First-principles data

- (010) orthorhombic Mn3Ru2CoAs3 surface [No. 38], 11.0 Å thick: r2SCAN meta-GGA density of states within about 0.2 eV of the Fermi level 0.393 states/eV per atom, spin polarisation near the Fermi level 5.79 %, largest spin moment on one atom 4.075 μB
- trigonal InGa5Sb6 [No. 156], neutral antimony-site vacancy (V_Sb) (site 1 of 6), 36-atom simulation cell: HSE06 hybrid DFT calculated gap between filled and empty levels 0.000 eV